First-principles data

cobalt nickel silicide (CoNi3Si8) in #65
functional: DFT (PBEsol)
electron-phonon coupling constant λ: 0.194
electrons' mean free path at 300 K: 24.76 nm

fluorite-type CoSi2 in Fm-3m, +2% biaxial strain in the (110) plane
functional: r2SCAN meta-GGA
electron-phonon coupling constant λ: 0.430
electrons' mean free path at 300 K: 9.813 nm

Mo5Sn in Cmmm
functional: DFT (PBEsol)
electron-phonon coupling constant λ: 0.718
electrons' mean free path at 300 K: 2.764 nm

intermetallic AgAl3 in #13
functional: r2SCAN meta-GGA
electron-phonon coupling constant λ: 0.445
electrons' mean free path at 300 K: 13.29 nm

intermetallic HfZnCuAl in #216
functional: r2SCAN meta-GGA
electron-phonon coupling constant λ: 0.379
electrons' mean free path at 300 K: 8.676 nm

intermetallic Al2Ir in #12
functional: r2SCAN meta-GGA
electron-phonon coupling constant λ: 0.582
electrons' mean free path at 300 K: 5.713 nm

intermetallic NbAl7 in #10
functional: r2SCAN meta-GGA
remark: doubtful
electron-phonon coupling constant λ: 0.503

intermetallic YZrLi2 in #225
functional: DFT (PBEsol)
remark: doubtful: two programs disagree under PBEsol
electron-phonon coupling constant λ: 0.490

barium strontium tin germanide (BaSrSnGe) in #38
functional: r2SCAN meta-GGA
electron-phonon coupling constant λ: 0.216
electrons' mean free path at 300 K: 9.287 nm

intermetallic MgRh2In in #225
functional: r2SCAN meta-GGA
electron-phonon coupling constant λ: 0.093
electrons' mean free path at 300 K: 34.88 nm

elemental silver (Ag)
functional: r2SCAN meta-GGA
electron-phonon coupling constant λ: 0.141
electrons' mean free path at 300 K: 49.45 nm
observed: electron–phonon coupling constant 0.11 (tunnelling)

copper dialuminide (CuAl2) in #63
functional: r2SCAN meta-GGA
electron-phonon coupling constant λ: 0.425
electrons' mean free path at 300 K: 12.53 nm

intermetallic MgInCu4 in #216
functional: DFT (PBEsol)
electron-phonon coupling constant λ: 0.340
electrons' mean free path at 300 K: 11.25 nm

intermetallic Zr2Mo in #12, in the unit cell of Ti2Mo
functional: r2SCAN meta-GGA
electron-phonon coupling constant λ: 1.375
electrons' mean free path at 300 K: 2.410 nm

silver silicide (Ag4Si) in #65
functional: r2SCAN meta-GGA
electron-phonon coupling constant λ: 0.529
electrons' mean free path at 300 K: 8.745 nm

W2N in Pmmn
functional: r2SCAN meta-GGA
electron-phonon coupling constant λ: 0.484
electrons' mean free path at 300 K: 5.288 nm